Simulation summary

crystal, symmetry, system, method, remark, result
"SiO₂(101) (α-cristobalite, single SiOH: 4.9 nm⁻²)", -, "C atom (in C6H18ClSb2Si2; bonded to 3 H and Si; one of 6 alike) of the adsorbed product of the step O-SbCl2* + Sb(SiMe3)3 → O-SbCl(Sb(SiMe3)2)* + SiMe3Cl (earlier: SbCl3 binds at O-H and loses Cl as HCl), surface coverage 0.61 nm⁻²", r2SCAN ΔSCF on r2SCAN+rVV10 geometries, "not checked against measurements; the product may have lower forms; less sure, as electrons probably drifted into a level that the hole pulls down", core-level C 1s binding-energy shift (relative to C bonded to 3 H and Si in gaseous Sb(SiMe3)3) 0.00 eV; final-state (screening) part of the C 1s shift (relative to C bonded to 3 H and Si in gaseous Sb(SiMe3)3) -0.51 eV
2H-MoSe₂ (P63/mmc) with a substitutional Br_Se density of 6.7×10²⁰ cm⁻³ (2.08% of the Se sublattice), -, "layered bulk crystal, periodic neutral dopants, pristine r2SCAN+rVV10 cell, no SOC", HSE06 on r2SCAN+rVV10 geometries, not checked against measurements; its carriers are neither clearly free nor bound, shift of the valence band edge on doping (aligned at the host's cores) -0.029 eV; spectral weight kept by the valence band edge 99 %; share of the valence band edge on Br 0.2 %; shift of the conduction band edge on doping (aligned at the host's cores) -0.071 eV; spectral weight kept by the conduction band edge 91 %; share of the conduction band edge on Br 1.5 %
"bare Si(111), with adatoms and rest atoms (2×2)", -, "Br atom (bonded to Si of the surface) of reacted HBr (split into Br (on Si) and H (on Si)), surface coverage 0.65 nm⁻²", r2SCAN+rVV10, the real surface's full reconstruction is left out; other products may be lower, bond length Br-Si (to the surface) 2.24 Å; height above the adsorbate-free surface's top heavy atom 2.5 Å
H interstitial near the amorphous HfO₂/monolayer MoS₂ interface, -, "inside the amorphous HfO₂ film, 4.3 Å off interface 1, +1 state bonded to 1 hafnium and 1 oxygen, -1 state bonded to 2 hafnium", HSE06+D3(BJ), one site in one model; one charge is only metastable; its depth differs with its charge; this method missed its lab check; includes rebonding, mass-weighted displacement ΔQ between the charge states (+1/-1) 9.2 amu^½ Å
C on Si's site near the interface of SiO2 on 4H-SiC(11-20), -, 2.3 Å into the 4H-SiC from interface 1, HSE06, one site in one model; shallow levels aren't counted, stable charge across the gap of 4H-SiC 0.00 e
bare (110)-oriented rutile SnO₂ surface, -, "etch step *SnBr + HBr(g) → *SnBr-Br + H (on 1 O) (HBr splitting its H-Br bond; once the site has reacted with 1 HBr), periodic slab with a lateral area of 1.29 nm²", r2SCAN+rVV10, sensitive to the slab's thickness; the saddle covers only a later part of the step, "change in the cell's outward dipole (at the transition state, from the surface before the step) 0.13 e Å"
Ti₅Si₃, "P6₃/mcm, #193", "structure type Mn₅Si₃, tensile axis ∥ [10-10], other σij = 0", RPBE, past the first instability in r2SCAN, true tensile stress (at 20% tensile strain) 26.2 GPa; true tensile stress (at 22.5% tensile strain) 27.1 GPa; true tensile stress (at 25% tensile strain) 27.5 GPa; true tensile stress (at 27.5% tensile strain) 27.2 GPa; true tensile stress (at 30% tensile strain) 18.1 GPa
clean (111) surface of palladium, -, "surface Pd atom (bonded to 9 Pd, and to Al of the adsorbate; level with the adsorbate-free surface's top heavy atom; one of 3 alike) beside reacted AlEt3 (split into C2H5Al (on Pd) and 2 × C2H5 (on Pd)), surface coverage 0.95 nm⁻²", PBEsol ΔSCF on r2SCAN+rVV10 geometries, "its lab check passed, but had no case like this; other products may be lower", "core-level Pd 3d5/2 binding energy (from the Fermi level, calibrated to one measured line) 335.36 eV; core-level Pd 3d5/2 binding-energy shift (relative to the substrate's own line) 0.28 eV"
TiSi2, Cmcm, "He migration by the interstitial mechanism, at the highest saddle for diffusion in three dimensions, He next to 4 Si and 1 Ti", r2SCAN, -, Bader charge of He -0.19 e; Bader volume of He 4.0 Å³
reaction of ScBr₃ with CH₃SH to form Sc(CH₃S)Br₂ and HBr in the gas phase, -, -, collision-limit rate theory on r2SCAN-D4//ωB97X-D3(BJ), "the same calculation in ωB97M-V missed its lab check on rates; no saddle was found, and the real rate may be far lower", "log10 of an upper bound on the rate constant in cm³ molecule⁻¹ s⁻¹ (100 °C, high-pressure limit) -19.9; log10 of an upper bound on the rate constant in cm³ molecule⁻¹ s⁻¹ (200 °C, high-pressure limit) -17.8; log10 of an upper bound on the rate constant in cm³ molecule⁻¹ s⁻¹ (300 °C, high-pressure limit) -16.4; log10 of an upper bound on the rate constant in cm³ molecule⁻¹ s⁻¹ (400 °C, high-pressure limit) -15.4"
zinc-blende BP, F-43m, "interstitial As, charge +1, no free-carrier scattering", HSE06 (partly with r2SCAN force constants) + T-matrix and Boltzmann transport, "the same calculation in r2SCAN missed its lab check on dopants that give free carriers; from a small supercell, whose images affect the defect strongly", lattice thermal conductivity at 300 K (1e17 defects/cm³) 528 W/(m K); lattice thermal conductivity at 300 K (1e18 defects/cm³) 476 W/(m K); lattice thermal conductivity at 300 K (1e19 defects/cm³) 313 W/(m K); lattice thermal conductivity at 300 K (1e20 defects/cm³) 127 W/(m K)
"otherwise clean Si(001)-2×1, with its top layer of Ge", -, "reaction Si2H5* → SiH2* + SiH3* (decomposition of an adsorbed fragment; the group's SiH3 moves to a surface Ge atom that is three or more bonds from its site, and its Si atom bonds to a surface Ge atom that is two bonds from its site) at the two atoms of one dimer (Ge-Si2H5 and Ge-H), 2.36 nm² cell", transition-state theory on rev-vdW-DF2//r2SCAN+rVV10, "r2SCAN+rVV10 missed its lab check on barriers; a lower path may exist; a state with two lone dangling bonds may have a lower, spin-polarized form; the reference surface relaxed to a lower form", log10 of the rate constant of crossing the barrier in s⁻¹ (600 °C) 0.4